DFT results

When the band of the rock of CH3 bonded to N (mixed with the rock of CH3 bonded to C; the higher in wavenumber of 2 such; 2 modes per cell) at the reacting site after the step O-H* + O-Hf(NEtMe)3* → (O)2Hf(NEtMe)2* + HNEtMe (earlier: Hf(NEtMe)4 binds at O-H and loses NEtMe as HNEtMe) on a-SiO₂ (4.1 OH/nm²) (cell covering 1.5 square nanometres) is calculated with DFT (PBEsol) (remark: not checked against measurements; one small patch, and a learned potential made the glass; the product may have lower forms), the surface-normal component of the infrared intensity per cell is 39 km/mol.
We ran r²SCAN+rVV10 on the band of the C-H stretch of CH2 bonded to two C (mixed with the antisymmetric C-H stretch of CH2 bonded to C and Si; one mode per cell) at the reacting site after the step Si-H* + Si(nPr)Cl3 → Si-Si(nPr)Cl2* + HCl on H-terminated Si(100)-(2×1) (one H per dimer atom) (cell covering 1.2 square nanometres) (remark: not checked against measurements; this method's intensities are noisy on Si and Ge, and weak ones by twofold or more; the product may have lower forms) and found that its surface-normal component of the infrared intensity per cell is 0.4 km/mol.